When ordered Si₀.₅Ge₀.₅ (P6̄m2, no. 187) is calculated with PBE, the lowest q = 0 optical phonon frequency ν_opt (minus sign if imaginary) is 51.54 1/cm. When ordered Ga₀.₅Al₀.₅N (P3m1, no. 156) (+2% equibiaxial strain in (0001), other strain components zero) is calculated with PET-OMat-S (machine-learned potential), the lowest q = 0 optical phonon frequency ν_opt (minus sign if imaginary) is 187.1 1/cm. When Hf₂ZrSnS₈ (P2/m, no. 10) is calculated with MACE-MPA-0+D3(BJ) (machine-learned potential), the lowest q = 0 optical phonon frequency ν_opt (minus sign if imaginary) is 25.69 1/cm. When WNi (P4/mmm) is calculated with PBEsol, the lowest q = 0 optical phonon frequency ν_opt (minus sign if imaginary) is 174.6 1/cm. When cubic BZO (Pm3̄m, no. 221) is calculated with PBE, the lowest q = 0 optical phonon frequency ν_opt (minus sign if imaginary) is 86.59 1/cm, the average high-frequency dielectric constant is 4.869, the long-wavelength refractive index n_∞ averaged over polarisation directions is 2.207 and the double refraction (n_e − n_o) is 0.000. In experiments on BaZrO3 (Pm-3m), the electronic permittivity is 4. We ran PBEsol on ZnBi2SiO6 (R3) and found that its lowest q = 0 optical phonon frequency ν_opt (minus sign if imaginary) is 91.10 1/cm. We ran LDA on CsCdI2Br (Pmmm) (+2.4% uniaxial strain along [010]) and found that its lowest q = 0 optical phonon frequency ν_opt (minus sign if imaginary) is 26.71 1/cm. When WMo₂N₃ (P3̄m1, no. 164) is calculated with PET-MAD-S 1.6 (machine-learned potential), the lowest q = 0 optical phonon frequency ν_opt (minus sign if imaginary) is 72.83 1/cm.